DFT results

Calculations on an O vacancy in amorphous In-Ga-Sn-Zn oxide (In:Ga:Sn:Zn = 2:1:1:2) with HSE06 (relaxed in HSE06) (remark: a learned potential made the glass; not checked against measurements; the RPA puts such levels lower in energy; some of its traps are shallow in r2SCAN, and may ionise in a larger cell) yield a σ of ε(+2/0) over sites of 0.36 eV, a std. dev. of ε(+2/0) across sites, each charge state taken after any hop to lower energy of 0.30 eV and a site-to-site spread (SD) of the +2/0 CTL, both charge states held at one site of 0.40 eV.
With HSE06 (relaxed in HSE06), we obtain for interstitial H in amorphous In-Si oxide (In:Si = 14:1) (remark: a learned potential made the glass; not checked against measurements; the RPA puts such levels lower in energy; some of its traps are shallow in r2SCAN, and may ionise in a larger cell) a σ of ε(+1/-1) over sites of 0.23 eV and a std. dev. of ε(+1/-1) across sites, each charge state taken after any hop to lower energy of 0.23 eV.